DFT results

* FeMn2Ni in P4/mmm, lattice parameters set to FePt2Ni values: DFT-PBE average DOS within approximately ±0.2 eV of the Fermi level 1.106 states/eV per atom, average Fermi velocity 2.584 10⁵ m/s, spin polarization near the Fermi level -35.43 %, max. atomic spin moment m_s 3.437 μ_B
* Bi2HgSn in R3m: DFT-r2SCAN average DOS within approximately ±0.2 eV of the Fermi level 0.261 states/eV per atom, average Fermi velocity 5.144 10⁵ m/s
* Cu2Ni in I4/mmm: DFT (LDA) (remark: doubtful) average DOS within approximately ±0.2 eV of the Fermi level 0.602 states/eV per atom
* Ag4AuIn3 in P-6m2: PBE+SOC (remark: doubtful) average DOS within approximately ±0.2 eV of the Fermi level 0.346 states/eV per atom